Computed values

Formula  Symmetry  Case  Method  Remark  Solute-vacancy binding energy (positive if they attract) [eV]
hexagonal VN  P-6m2  Cr diffusion by exchange with a vacancy, occupying the V lattice site, associated with a missing V atom  r²SCAN  not checked against measurements  0.03
Ru2Al3  I4/mmm  In migration by the vacancy mechanism, on Al's site, paired with a vacancy of Al  RPBE on r²SCAN geometries  not checked against measurements  0.23
hexagonal WC  P-6m2  K diffusion by exchange with a vacancy, occupying the W lattice site, associated with a missing W atom  RPBE on r²SCAN geometries  not checked against measurements; may not be converged with the cell's size  2.90
Pd2Si  P-62m  La migration by the vacancy mechanism, on Pd's site, paired with a vacancy of Pd  RPBE on r²SCAN geometries  not checked against measurements; the host rearranges differently round the pair and the lone vacancy  0.57
cubic ScAl  Pm-3m  Pd diffusion by exchange with a vacancy, occupying the Sc lattice site, associated with a missing Sc atom  r²SCAN  not checked against measurements; may not be converged with the cell's size  0.09
hexagonal HfB2  P6/mmm  Co diffusion by exchange with a vacancy, occupying the Hf lattice site, associated with a missing Hf atom  RPBE on r²SCAN geometries  not checked against measurements; may not be converged with the cell's size  -0.03
CoSi2  Fm-3m  Sc migration by the vacancy mechanism, starting from Sc on Co's site and a vacancy of Co, whose lowest pair has Sc moved to Si's site  PBEsol on r²SCAN geometries  not checked against measurements; the host rearranges differently round the pair and the lone vacancy  1.48
MoC  P-6m2  Au migration by the vacancy mechanism, on Mo's site, paired with a vacancy of Mo  r²SCAN  not checked against measurements  1.14